According to r2SCAN, H interstitial in the interfacial region of amorphous Al2O3 on the (-201) surface of β-Ga2O3 (4.2 Å into the amorphous Al2O3 from interface 2, bonded to 1 O at charge +1, bonded to 2 Al at charge -1) (remark: one site in one model; one charge is only metastable; the same calculation in HSE06 missed its lab check) has an E(+1/0) − E_V(β-Ga2O3) of 5.39 eV.